Computed values

At the DFT-r2SCAN level, the point defect Sc_i^0 in Pd2Sc5As (Fmmm) (32-atom cell) shows a largest displacement magnitude among host-lattice atoms of 1.345 Å.

According to DFT-HSE06, the point defect Zn_i^0 in Zn5MgS5Se (R3m) (36-atom cell) has a largest displacement magnitude among host-lattice atoms of 0.165 Å.

At the DFT-r2SCAN level, the point defect H_i^0 in AlPt5 (P-62m) (36-atom cell) shows a largest displacement magnitude among host-lattice atoms of 0.156 Å.

According to DFT-r2SCAN, the point defect V_Ga^0 (next to 1 N) in Ga2InN2As (P3m1) (24-atom cell) has a largest displacement magnitude among host-lattice atoms of 0.377 Å.

According to DFT-r2SCAN, a neutral Ge interstitial in Ge2Si5 (I-4m2) (70-atom cell) has a largest displacement magnitude among host-lattice atoms of 2.427 Å.

According to DFT-r2SCAN, the point defect Cu_i^0 in NiCdRb2F6 (Fm-3m) (30-atom cell) (remark: not the ground state) has a largest displacement magnitude among host-lattice atoms of 1.163 Å.

At the DFT-HSE06 level, the point defect Cl_i^0 in Sn2F3Cl (P2_13) (24-atom cell) shows a largest displacement magnitude among host-lattice atoms of 0.582 Å.

At the DFT-PBEsol level, the point defect La_i^0 in Cr4LaSe8 (R-3m) (26-atom cell) shows a largest displacement magnitude among host-lattice atoms of 0.100 Å.

According to DFT-HSE06, the point defect V_O^0 in Sr2Sb2O2S3 (C2/m) (27-atom cell) has a largest displacement magnitude among host-lattice atoms of 0.294 Å.

At the DFT-r2SCAN level, the point defect Rh_i^0 in Pt3RhSr2Si4 (P-4m2) (30-atom cell) shows a largest displacement magnitude among host-lattice atoms of 0.644 Å.

According to DFT-r2SCAN, the point defect Li_i^0 in IrNaS2 (P-3m1) (36-atom cell) has a largest displacement magnitude among host-lattice atoms of 0.172 Å.

According to DFT-r2SCAN, the point defect H_i^0 in InSc2YN (P4/mmm) (30-atom cell) has a largest displacement magnitude among host-lattice atoms of 0.184 Å.

At the DFT-r2SCAN level, the point defect B_i^0 in SnRu6Hf5 (Immm) (24-atom cell) shows a largest displacement magnitude among host-lattice atoms of 0.275 Å.

According to DFT-PBEsol, the point defect Li_i^0 in orthorhombic perovskite ytterbium orthochromite (40-atom cell) has a largest displacement magnitude among host-lattice atoms of 0.311 Å.

At the DFT-r2SCAN level, the point defect S_i^0 in Pd5ScS (P4/mmm) (28-atom cell) shows a largest displacement magnitude among host-lattice atoms of 1.686 Å.

According to DFT-r2SCAN, a neutral Al vacancy (site 2 of 3) in Y4PtAl3 (Pmm2) (32-atom cell) has a largest displacement magnitude among host-lattice atoms of 0.194 Å.